Calculated properties

Task: estimate the r2SCAN, with independent particles result for magnesium aluminum silicide (MgAl2Si2) (P-3m1).
Answer: extinction coefficient k of the film at 193 nm 2.50, optical constant n of the film at a wavelength of 193 nm 0.55 and film thickness required to reach an optical density of 3 at 193 nm 46 nm

Q: What does r2SCAN+rVV10 with the gap of HSE06, with independent particles give for potassium bismuth selenide (K2Bi8Se13) (C2/m)?
A: The extinction coefficient k of the film at 193 nm is 1.42 and the optical constant n of the film at a wavelength of 193 nm is 0.77.

Q: What does r2SCAN, with independent particles give for intermetallic LaGa2Al2 (I4/mmm)?
A: The extinction coefficient k of the film at 193 nm is 2.37 and the optical constant n of the film at a wavelength of 193 nm is 0.65.

Q: What does r2SCAN+rVV10, with independent particles give for NaIn2Sn3 (P-3m1)?
A: The extinction coefficient k of the film at 193 nm is 1.83 and the optical constant n of the film at a wavelength of 193 nm is 0.37.

Task: estimate the r2SCAN, with independent particles result for cobalt selenide (Co3Se8) (R-3).
Answer: extinction coefficient k of the film at 193 nm 1.43 and optical constant n of the film at a wavelength of 193 nm 1.49

Q: What does r2SCAN, with independent particles give for lanthanum scandium nickel silicide (LaScNi2Si2) (P-3m1)?
A: The extinction coefficient k of the film at 193 nm is 2.11, the optical constant n of the film at a wavelength of 193 nm is 1.60 and the film thickness required to reach an optical density of 3 at 193 nm is 51 nm.

Q: What does r2SCAN, with independent particles give for intermetallic LaPt4In (F-43m)?
A: The extinction coefficient k of the film at 193 nm is 2.15, the optical constant n of the film at a wavelength of 193 nm is 1.67 and the film thickness required to reach an optical density of 3 at 193 nm is 50 nm.

Q: What does r2SCAN, with independent particles give for intermetallic Ba2Hg3Tl3 (P-6m2)?
A: The extinction coefficient k of the film at 193 nm is 1.35, the optical constant n of the film at a wavelength of 193 nm is 0.67 and the film thickness required to reach an optical density of 3 at 193 nm is 86 nm.

Q: What does r2SCAN, with independent particles give for bismuth platinum selenide (BiPtSe) (P213)?
A: The extinction coefficient k of the film at 193 nm is 2.05, the optical constant n of the film at a wavelength of 193 nm is 1.51 and the film thickness required to reach an optical density of 3 at 193 nm is 53 nm.

Task: estimate the r2SCAN with the gap of HSE06, with independent particles result for Bi2Te3 (R-3m).
Answer: extinction coefficient k of the film at 193 nm 1.00 and optical constant n of the film at a wavelength of 193 nm 1.30

Q: What does r2SCAN+U with the gap of HSE06, with independent particles give for nickel vanadium oxide (Ni2V4O9) (Cc)?
A: The extinction coefficient k of the film at 193 nm is 1.04 and the optical constant n of the film at a wavelength of 193 nm is 2.31.

Q: What does r2SCAN with the gap of HSE06, with independent particles give for Ca2InOsO6 (P21/c)?
A: The extinction coefficient k of the film at 193 nm is 0.44 and the optical constant n of the film at a wavelength of 193 nm is 2.25.

Q: What does r2SCAN, with independent particles give for intermetallic Pr2Ni3Rh (R-3m)?
A: The extinction coefficient k of the film at 193 nm is 1.99, the optical constant n of the film at a wavelength of 193 nm is 0.96 and the film thickness required to reach an optical density of 3 at 193 nm is 57 nm.

Q: What does r2SCAN+U with the gap of HSE06, with independent particles give for HoFeO3 (Pnma)?
A: The extinction coefficient k of the film at 193 nm is 0.79 and the optical constant n of the film at a wavelength of 193 nm is 1.89.

Q: What does r2SCAN with the gap of HSE06, with independent particles give for indium aluminum phosphide (InAl2P3) (Imm2)?
A: The extinction coefficient k of the film at 193 nm is 2.93 and the optical constant n of the film at a wavelength of 193 nm is 2.00.

Q: What does r2SCAN+rVV10 with the gap of HSE06, with independent particles give for orthorhombic GdTiO3?
A: The extinction coefficient k of the film at 193 nm is 0.27 and the optical constant n of the film at a wavelength of 193 nm is 2.67.